Calculated properties

According to r2SCAN meta-GGA, W2Co (I4/mcm) (remark: The state that began with all its spins parallel has lost its moments, and lies 2.5 meV per spin above this order in r2SCAN, which is far less than parallel spins do in the model. So its spins don't follow the model, and none of these values can be relied on) has a mean Co spin moment together with the spin it induces in its surroundings of 0.51 μ_B.